## F-covered Si(111) with one F adsorbed on each first-layer Si atom, recoil ejection of F from the surface, F recoil perpendicular to and away from the surface, outermost site, 1 F–Si surface bond, cell area 1.15 nm², 0 K
r2SCAN molecular dynamics results
remark: this method missed its lab check on differences between elements' cohesive energies
threshold recoil energy: 6.66 eV
E_th(recoil)/E_removal(frozen atoms): 1.16